hydrogen loss from adsorbed N2H4 (N2H4* → NH2NH* + H*) on the Ru(0001) slab carrying 1.9 preadsorbed C5H4Me groups per nm², 1.59 nm² cell; optB88-vdW//rev-vdW-DF2 (remark: the same calculation in rev-vdW-DF2 missed its lab check on clean surfaces' barriers); transition-state energy relative to the adsorbed reactant 0.74 eV; reverse activation barrier from the separately adsorbed products 1.60 eV
reaction (Cp)* → cyclo[CCHCHCHCH]* + H* on Al/Cu-terminated θ-CuAl2(101); RPBE//rev-vdW-DF2; transition-state energy relative to the adsorbed reactant 1.38 eV
reaction Rh(hfac)(CO)2* → Rh(CO)2* + hfac* on Rh(111) precovered with 5.7 CO per nm², 1.57 nm² cell, hfac: hexafluoroacetylacetonate; RPBE//rev-vdW-DF2 (remark: the barrier may be too high, as the path starts above the reactants' lowest state; the reactant is unbound in this method, so this means little); transition-state energy relative to the adsorbed reactant 1.01 eV
splitting of surface-bound PH into adsorbed hydrogen and phosphorus atoms on Si-terminated Mo5Si3(110); RPBE//rev-vdW-DF2 (remark: the barrier may be too low, as DFT didn't follow the whole path); transition-state energy relative to the adsorbed reactant 0.18 eV
reaction CH* → C* + H* on Al-terminated D023-ZrAl3(110); RPBE//rev-vdW-DF2 (remark: the surface itself rearranges); transition-state energy relative to the adsorbed reactant 1.75 eV
decomposition of surface-bound MoF6 to surface-bound MoF5 and F on Mo(110) with 23.2 coadsorbed B atoms per nm², 1.12 nm² cell; optB88-vdW//rev-vdW-DF2 (remark: the same calculation in rev-vdW-DF2 missed its lab check on clean surfaces' barriers; only an estimate, as no saddle converged); transition-state energy relative to the adsorbed reactant 0.19 eV
breakdown of Pt(CH3)2(CO) already adsorbed on platinum (111) into Pt(CH3)(CO)* and CH3*; optB88-vdW//rev-vdW-DF2 (remark: the same calculation in rev-vdW-DF2 missed its lab check); transition-state energy relative to the adsorbed reactant 0.54 eV
elementary step CH3CH2I* → CH2CH2I* + H* on Ir(111) precovered with 1.9 cyclopentadienyl groups per nm², 1.61 nm² cell; rev-vdW-DF2 (remark: this method missed its lab check on clean surfaces' barriers; the layer has a lower arrangement that the search missed; further bonds break past the saddle); transition-state energy relative to the adsorbed reactant 0.27 eV; reverse activation barrier from the separately adsorbed products 0.44 eV
decomposition of Si2Cl6* to SiCl2SiCl3* + Cl* over silicon-terminated tetragonal MoSi2(112) with preadsorbed fluorine (12.1 atoms/nm²), lateral cell area: 1.24 nm²; RPBE//rev-vdW-DF2 (remark: the surface itself rearranges; the layer rearranges into a higher form than its reference, and a lower one may exist; may include a further rebuilding of the surface; the reactant is unbound in this method, so this means little); transition-state energy relative to the adsorbed reactant 5.86 eV
decomposition of surface-bound SiH2Cl2 to surface-bound SiH2Cl and Cl on Si-terminated CoSi2(111) bearing an Cl precoverage of 9.0 per nm², 1.12 nm² cell; RPBE//rev-vdW-DF2 (remark: the surface itself rearranges; the barrier may be too high, as the path starts above the reactants' lowest state; may include a further rebuilding of the surface; the reactant is unbound in this method, so this means little); transition-state energy relative to the adsorbed reactant 5.11 eV
reaction H2* → 2 H* on Ni-terminated δ-Ni2Si(100) (axes b < a < c) precovered with 5.7 SiCl per nm², 1.05 nm² cell; r²SCAN+rVV10//rev-vdW-DF2 (remark: the same calculation in rev-vdW-DF2 missed its lab check on clean surfaces' barriers); transition-state energy relative to the adsorbed reactant 0.14 eV; reverse activation barrier from the separately adsorbed products 0.35 eV; transition-state energy referenced to the vapour-phase reactant -0.28 eV; coverage-induced shift of the transition-state energy from its clean-surface value, both relative to the gas phase 0.03 eV
reaction Pt(CO)* → Pt* + CO* on Si-terminated PtSi(011) (axes b < a < c) precovered with 12.7 Pt per nm², 1.58 nm² cell; r²SCAN+rVV10//rev-vdW-DF2 (remark: the same calculation in rev-vdW-DF2 missed its lab check on clean surfaces' barriers; the surface itself rearranges; the layer rearranges into a lower form than its reference; the layer has a lower arrangement that the search missed; the barrier may be too high, as the path starts above the reactants' lowest state; counts from the reactant's rearranged layer; the top may be too high, as its layer is in a higher form than the reactant's; the layer is metastable); transition-state energy relative to the adsorbed reactant 0.67 eV
elementary step CH3CCHC* + * → CH2CCHC* + H* on Ni2Al3(10-11) with Al termination; r²SCAN+rVV10//rev-vdW-DF2 (remark: the same calculation in rev-vdW-DF2 missed its lab check); transition-state energy relative to the adsorbed reactant 1.15 eV
reaction Si3H8* → SiH3SiH2* + SiH3* on Si-terminated tetragonal WSi2(112) precovered with 4.0 N(CH3)2 per nm², 1.24 nm² cell; optB88-vdW//rev-vdW-DF2 (remark: the same calculation in rev-vdW-DF2 missed its lab check on clean surfaces' barriers); transition-state energy relative to the adsorbed reactant 1.88 eV; reverse activation barrier from the separately adsorbed products 2.48 eV; transition-state energy referenced to the vapour-phase reactant 1.29 eV; coverage-induced shift of the transition-state energy from its clean-surface value, both relative to the gas phase 1.31 eV
reaction Al(CH3CH(CH2)CH3)(Cp)* → Al(Cp)* + CH3CH(CH2)CH3* on Al/Cu-terminated η2-CuAl(001) (axes b < c < a); r²SCAN+rVV10//rev-vdW-DF2 (remark: the same calculation in rev-vdW-DF2 missed its lab check); transition-state energy relative to the adsorbed reactant 0.37 eV
reaction HfBr* → Hf* + Br* on the Hf/N-terminated HfN(100) surface; rev-vdW-DF2 (remark: this method missed its lab check); transition-state energy relative to the adsorbed reactant 0.63 eV
reaction Mo((CH3)3CN)2(N(CH3)2)2(NH3)* → Mo((CH3)3CN)2(N(CH3)2)2(NH2)* + H* on Mo/N-terminated β-Mo2N(001); RPBE//rev-vdW-DF2 (remark: the program warned about an electronic state; a much lower path may exist); transition-state energy relative to the adsorbed reactant 1.79 eV
Si(CH3)3(N(C(CH3)(NCH3))(CH3))* → Me-amd* + Si(CH3)3* on Ni(111), Me-amd: N,N'-dimethylacetamidinate; r²SCAN+rVV10//rev-vdW-DF2 (remark: the same calculation in rev-vdW-DF2 missed its lab check); transition-state energy relative to the adsorbed reactant 1.03 eV; transition-state energy referenced to the vapour-phase reactant -0.84 eV
reaction Al(C2H5)2(EtCp)* → Al(C2H5)(EtCp)* + C2H5* on Al-terminated RuAl(100); optB88-vdW//rev-vdW-DF2 (remark: the same calculation in rev-vdW-DF2 missed its lab check; an adsorbate's ring lies on the surface, and has nearly left its metal); transition-state energy relative to the adsorbed reactant 0.67 eV
the reaction Sc(Me-amd)3* → Sc(CH3NC(CH3)NCH2)(Me-amd)2* + H* on Sc/Si-terminated ScSi(010) (axes c < a < b), Me-amd: N,N'-dimethylacetamidinate; rev-vdW-DF2 (remark: this method missed its lab check); transition-state energy relative to the adsorbed reactant 1.11 eV; transition-state energy referenced to the vapour-phase reactant -2.95 eV
reaction NiCp(NO)* → Ni(NO)* + (Cp)* on Ni/Si-terminated NiSi(111) precovered with 5.2 Cl per nm², 1.16 nm² cell; optB88-vdW//rev-vdW-DF2 (remark: the same calculation in rev-vdW-DF2 missed its lab check on clean surfaces' barriers; the layer rearranges into a higher form than its reference, and a lower one may exist; the saddle has no imaginary mode on a rigid slab; the surface itself rearranges; the search may have missed a lower arrangement of the layer; a lower path may have been missed; DFT didn't follow the whole path); transition-state energy relative to the adsorbed reactant 1.97 eV
reaction Ni(tmeda)Cl* → Ni(tmeda)* + Cl* on Si-terminated NiSi2(111), tmeda: tetramethylethylenediamine; optB88-vdW//rev-vdW-DF2 (remark: the same calculation in rev-vdW-DF2 missed its lab check); transition-state energy relative to the adsorbed reactant 0.26 eV
reaction Al(CH3)3* → Al(CH3)2* + CH3* on Al-terminated γ-TiAl(110) precovered with 6.6 I per nm², 1.37 nm² cell; optB88-vdW//rev-vdW-DF2 (remark: the same calculation in rev-vdW-DF2 missed its lab check on clean surfaces' barriers; the surface itself rearranges; the saddle has no imaginary mode on a rigid slab; the layer rearranges into a higher form than its reference, and a lower one may exist; may include a further rebuilding of the surface; getting through the layer probably has a higher barrier); transition-state energy relative to the adsorbed reactant 2.13 eV
dissociation of adsorbed Al(CH3)2Cl into adsorbed Al(CH3)2 and Cl on the F-covered, Al-terminated Al3Ti(110) surface (15.0 F nm⁻²), 1.4 nm² cell; r²SCAN+rVV10//rev-vdW-DF2 (remark: the same calculation in rev-vdW-DF2 missed its lab check on clean surfaces' barriers; the surface itself rearranges; the layer rearranges into a higher form than its reference, and a lower one may exist; the layer has a lower arrangement that the search missed; may include a further rebuilding of the surface; only an estimate, as no saddle converged); transition-state energy relative to the adsorbed reactant 0.00 eV